Calculated properties

In the lab, OsP4 (P-1) shows a density of 6.73 g/cm³ (h (triclinic), 298 K, X-ray density). According to r2SCAN, β-osmium tetraphosphide has a mass density of 6.66 g/cm³, an energy relative to the most stable decomposition products of -35 meV/atom and a cohesive energy of the solid of 4.80 eV per atom.

At the r2SCAN level, the Ni-Pt compound NiPt3 (space group R-3m) shows an atomic volume of 14.4 Å^3/atom.

According to r2SCAN+rVV10, the (110) face of NaSn8Ge22MoTe32 (space group Cm) has an E_surf of 0.35 J/m².

At the r2SCAN+rVV10 level, Tl5Cu4Sc10Se4S16 (space group P2/m) shows an incompressibility of 52 GPa.